Simulation summary

Q: What does HISS give for interstitial C near the interface of amorphous Al2O3 on amorphous InGaZn4O7 (5.7 Å into the amorphous InGaZn4O7 from interface 2, bonded to 3 O at charge +4, bonded to 1 In + 2 O at charge +2) (remark: one site in one model; includes a wider rearrangement of the stack; not converged with the cell's size; an unsure charge correction; its depth differs with its charge; the same calculation in HSE06 missed its lab check)?
A: The effective correlation energy U (charge +3) is -3.74 eV.

Task: estimate the TASK result for a missing indium atom near the interface of In0.5Ga0.5As coherently grown on InP(001) (d = 5.1 Å from interface 1 into In0.5Ga0.5As, NN: 4 As) (remark: one site in one model; the defect moves or rebonds away from this site; not converged with the cell's size; the same calculation in HSE06 missed its lab check).
Answer: effective correlation energy U (charge +2) -0.52 eV, effective correlation energy U (charge +1) 1.14 eV and effective correlation energy U (charge 0) -0.88 eV

Task: estimate the HISS result for a near-interfacial O vacancy in the Al2O3/InP(001) heterostructure (In-terminated substrate) (5.8 Å into the amorphous Al2O3 from interface 2, the lower cation-terminated (001) face of InP against Al2O3, at a site bonded to 3 Al) (remark: one site in one model; a nearby site is lower; a lower state of another sort isn't counted; not converged with the cell's size; a lower structure may be missing; the same calculation in HSE06 missed its lab check).
Answer: effective correlation energy U (charge +1) 0.10 eV

Task: estimate the HISS result for interstitial Si near the interface of SiO2 on Si(001) (model 3) (Δz = 5.4 Å into Si from interface 1, 4 Si bonded in the +2 state, 4 Si in the -1 state) (remark: one site in one model; the defect moves or rebonds away from this site; its depth differs with its charge; the same calculation in HSE06 missed its lab check).
Answer: effective correlation energy U (charge +1) -0.08 eV and effective correlation energy U (charge 0) 0.83 eV